DFT results

r2SCAN run on LuScTa2O8 [Cm], -2% strain applied along the [100] axis finished: cell volume per atom = 14 Å³ per atom
PET-OMAD-S (machine-learned potential) run on ordered W0.5Mo0.5N [Cm] finished: cell volume per atom = 10 Å³ per atom
LDA run on RbKS3 [Cmc21], +1.5% strain applied along the [001] axis finished: cell volume per atom = 26 Å³ per atom
r2SCAN run on InPb2NbO6 [P4/mmm] finished: cell volume per atom = 14 Å³ per atom